Relaxed structures from a DFT study of these cases:
- solid Pd(C11H11N2)(acac) (C11H11N2 has SMILES Cc1cc(C)c(-c2ccccn2)[n-]1); molecular crystal
- gaseous Pd(C11H11N2)(acac) (C11H11N2 has SMILES Cc1cc(C)c(-c2ccccn2)[n-]1)

They can include metastable forms, forms that only their symmetry keeps from distorting, and reference structures, such as a clean host or a free molecule. Many lattices were held, and may come from another functional.

The crystal (PdC16H18N2O2), relaxed in rev-vdW-DF2 with the lattice free:
{"group": "P2_1/c", "cell": {"a": 17.03, "b": 12.624, "c": 14.273, "beta": 104.93}, "sites": [["C", "4e", 0.0033, 0.5873, 0.7663], ["C", "4e", 0.0071, 0.656, 0.4144], ["C", "4e", 0.0146, 0.2346, 0.0265], ["C", "4e", 0.0511, 0.6448, 0.7068], ["C", "4e", 0.0768, 0.1182, 0.7384], ["C", "4e", 0.083, 0.6589, 0.3956], ["C", "4e", 0.0896, 0.2431, 0.0002], ["C", "4e", 0.1137, 0.6841, 0.9925], ["C", "4e", 0.1289, 0.071, 0.6887], ["C", "4e", 0.1379, 0.74, 0.4355], ["C", "4e", 0.1612, 0.182, 0.0187], ["C", "4e", 0.1724, 0.1733, 0.4264], ["C", "4e", 0.1793, 0.0821, 0.0761], ["C", "4e", 0.2026, 0.0936, 0.3668], ["C", "4e", 0.2128, 0.1155, 0.6998], ["C", "4e", 0.2132, 0.2357, 0.9723], ["C", "4e", 0.2647, 0.6858, 0.285], ["C", "4e", 0.2751, 0.6416, 0.6887], ["C", "4e", 0.2924, 0.5399, 0.4179], ["C", "4e", 0.3027, 0.7189, 0.7694], ["C", "4e", 0.3116, 0.639, 0.3707], ["C", "4e", 0.3253, 0.596, 0.0679], ["C", "4e", 0.3782, 0.7079, 0.4048], ["C", "4e", 0.4077, 0.2242, 0.8698], ["C", "4e", 0.4083, 0.5545, 0.1174], ["C", "4e", 0.42, 0.1431, 0.165], ["C", "4e", 0.4301, 0.2015, 0.4434], ["C", "4e", 0.4481, 0.7066, 0.4849], ["C", "4e", 0.4559, 0.6044, 0.2006], ["C", "4e", 0.46, 0.1386, 0.8685], ["C", "4e", 0.4645, 0.0761, 0.2495], ["C", "4e", 0.4681, 0.63, 0.5593], ["H", "4e", 0.0307, 0.7273, 0.6925], ["H", "4e", 0.0365, 0.0943, 0.1171], ["H", "4e", 0.0424, 0.605, 0.6359], ["H", "4e", 0.0995, 0.5985, 0.3491], ["H", "4e", 0.1007, 0.1854, 0.7853], ["H", "4e", 0.1162, 0.6428, 0.7441], ["H", "4e", 0.1377, 0.0168, 0.0438], ["H", "4e", 0.1525, 0.618, 0.0253], ["H", "4e", 0.1645, 0.0926, 0.2916], ["H", "4e", 0.1745, 0.0924, 0.1512], ["H", "4e", 0.1977, 0.7449, 0.4211], ["H", "4e", 0.2008, 0.0124, 0.3944], ["H", "4e", 0.2081, 0.655, 0.2384], ["H", "4e", 0.2178, 0.1471, 0.6294], ["H", "4e", 0.2178, 0.6685, 0.6391], ["H", "4e", 0.2255, 0.1792, 0.7541], ["H", "4e", 0.2342, 0.5056, 0.3771], ["H", "4e", 0.2414, 0.0552, 0.0801], ["H", "4e", 0.2585, 0.0521, 0.7215], ["H", "4e", 0.2655, 0.1119, 0.3657], ["H", "4e", 0.2656, 0.5625, 0.7165], ["H", "4e", 0.2745, 0.212, 0.9715], ["H", "4e", 0.2802, 0.5325, 0.0646], ["H", "4e", 0.287, 0.5558, 0.492], ["H", "4e", 0.3089, 0.6646, 0.1061], ["H", "4e", 0.3208, 0.6318, 0.6469], ["H", "4e", 0.324, 0.6179, 0.9926], ["H", "4e", 0.3394, 0.0217, 0.9235], ["H", "4e", 0.351, 0.2339, 0.814], ["H", "4e", 0.3548, 0.1456, 0.1619], ["H", "4e", 0.393, 0.1322, 0.4486], ["H", "4e", 0.4263, 0.108, 0.0964], ["H", "4e", 0.4265, 0.5644, 0.5591], ["H", "4e", 0.43, 0.6739, 0.2269], ["H", "4e", 0.4444, 0.0789, 0.8111], ["H", "4e", 0.4447, 0.224, 0.1694], ["N", "4e", 0.0404, 0.6869, 0.0114], ["N", "4e", 0.0975, 0.1699, 0.4435], ["N", "4e", 0.3713, 0.706, 0.842], ["N", "4e", 0.4995, 0.2099, 0.5137], ["O", "4e", 0.0426, 0.5105, 0.8172], ["O", "4e", 0.1121, 0.5101, 0.1318], ["O", "4e", 0.4236, 0.5044, 0.7671], ["O", "4e", 0.4298, 0.0272, 0.5755], ["Pd", "4e", 0.0032, 0.5826, 0.0974], ["Pd", "4e", 0.4659, 0.6063, 0.8764]]}

A free molecule (16 C, 18 H, 2 N, 2 O and 1 Pd atoms), relaxed in rev-vdW-DF2:
39
pbc="F F F"
H -2.999 -4.603 -0.734
H -1.46 -4.069 -2.668
H -3.036 -3.092 1.238
H 3.394 2.324 -2.817
H -1.781 0.972 4.249
H -0.022 -2.013 -2.507
H 1.719 0.112 -4.846
H 3.003 -0.846 -4.089
H 3.334 0.842 -4.589
H 3.492 3.398 0.445
H 2.209 4.355 -0.312
H 3.696 3.978 -1.238
H -4.037 -1.581 2.77
H -3.4 -1.113 4.359
H -2.75 -2.541 3.529
H 1.296 2.079 2.494
H -0.009 2.761 3.506
H 0.017 3.032 1.74
O 1.229 -0.144 -2.266
O 1.458 1.839 -0.147
C -2.357 -3.721 -0.707
C -1.506 -3.432 -1.786
C -2.382 -2.884 0.393
C 2.648 1.785 -2.233
C -1.537 0.534 3.282
C -0.708 -2.302 -1.71
C -1.552 -1.74 0.432
C -1.461 -0.79 1.48
C 2.115 0.62 -2.803
C 2.309 2.322 -0.981
C -2.087 -0.634 2.737
C -0.602 1.065 2.367
N -0.727 -1.484 -0.644
N -0.563 0.257 1.28
C 2.581 0.168 -4.164
C 2.976 3.59 -0.508
C -3.117 -1.512 3.375
C 0.218 2.298 2.535
Pd 0.399 0.169 -0.462
